{"compound": "GaGeTe3", "space_group": "P-31m", "method": "r²SCAN+rVV10", "E_form [eV/atom]": -0.15}